| crystal | space group | theory | V/N [Å3/atom] |
|---|---|---|---|
| Pd3 Rh2 Ti3 | P-62m | r²SCAN | 15.2 |
| Cl6 Ga2 In1 Np1 | R3 | r²SCAN+rVV10 | 28.9 |
| Fe1 Mn1 O3 | Ibca | r²SCAN+U | 10.5 |
| Pt1 S1 Y2 | R-3m | r²SCAN | 23.0 |